DFT results

MgTiZn (space group P4/nmm), on the lattice of MgHfZn by DFT (LDA) -> electronic DOS in a window of about ±0.2 eV centered on the Fermi energy 0.796 states/eV per atom
La2Pd4Pt2In (space group C2/m) by vdW-DF3-opt2 -> electronic DOS in a window of about ±0.2 eV centered on the Fermi energy 0.415 states/eV per atom
Sn2ZrS3Te3 (space group P3m1) by rev-vdW-DF2 -> electronic DOS in a window of about ±0.2 eV centered on the Fermi energy 0.349 states/eV per atom
Ta3Ir4Co (space group P4/mmm) by SOGGA -> electronic DOS in a window of about ±0.2 eV centered on the Fermi energy 0.917 states/eV per atom, spin polarisation near the Fermi level -10.66 %, largest atomic spin magnetic moment 1.803 μ_B
Ti3Sn (space group Pm-3m) by DFT-PBEsol -> electronic DOS in a window of about ±0.2 eV centered on the Fermi energy 1.456 states/eV per atom
PdPtNi4B2 (space group Amm2), +1.6% biaxial strain in the (001) plane by r2SCAN+rVV10 -> electronic DOS in a window of about ±0.2 eV centered on the Fermi energy 0.655 states/eV per atom, strain-induced change in total energy 4.842 meV atom⁻¹, mean biaxial stress (tension positive) 4.764 GPa
Ru3GaC (space group Pm-3m) by BLYP -> electronic DOS in a window of about ±0.2 eV centered on the Fermi energy 1.094 states/eV per atom
InSnBi (space group Cm) by DFT-r2SCAN -> electronic DOS in a window of about ±0.2 eV centered on the Fermi energy 0.478 states/eV per atom, average vF 8.565 10⁵ m/s
CaTiIrAl (space group P4/nmm), -1% biaxial strain in the (110) plane by DFT-HSE06 (remark: doubtful: the average over energy may be far from the value at the Fermi level itself, and can even change the other way) -> electronic DOS in a window of about ±0.2 eV centered on the Fermi energy 0.078 states/eV per atom
W4Ir2PtAg (space group Pmm2), -0.5% biaxial strain in the (001) plane by DFT-r2SCAN -> electronic DOS in a window of about ±0.2 eV centered on the Fermi energy 0.498 states/eV per atom, strain-induced change in total energy 1.560 meV atom⁻¹, mean biaxial stress (tension positive) -3.246 GPa
YRuPO (space group P4/nmm) by MS-B86bl -> electronic DOS in a window of about ±0.2 eV centered on the Fermi energy 0.295 states/eV per atom
SnSi3C2Ge2 (space group Cm), at 3 GPa by WC -> electronic DOS in a window of about ±0.2 eV centered on the Fermi energy 0.236 states/eV per atom
MgSrCaFeO6 (space group F-43m) by SCAN -> electronic DOS in a window of about ±0.2 eV centered on the Fermi energy 0.306 states/eV per atom, spin polarisation near the Fermi level -99.93 %, largest atomic spin magnetic moment 2.342 μ_B
FeCoB2 (space group Amm2) by DFT-PBEsol -> electronic DOS in a window of about ±0.2 eV centered on the Fermi energy 0.683 states/eV per atom, average vF 1.981 10⁵ m/s, spin polarisation near the Fermi level -29.87 %, largest atomic spin magnetic moment 0.853 μ_B
TiMnCoGa (space group F-43m) by mTASK -> electronic DOS in a window of about ±0.2 eV centered on the Fermi energy 0.397 states/eV per atom, average vF 3.449 10⁵ m/s, spin polarisation near the Fermi level -3.64 %, largest atomic spin magnetic moment 3.907 μ_B
BaCa2Al (space group Cmcm) by DFT-HSE06 -> electronic DOS in a window of about ±0.2 eV centered on the Fermi energy 0.732 states/eV per atom, Voigt–Reuss–Hill shear modulus 12.14 GPa, Young's modulus E in the Hill approximation 30.41 GPa, νH 0.252, longitudinal wave velocity of the polycrystalline aggregate 3.830 km/s, vt (polycrystal) 2.205 km/s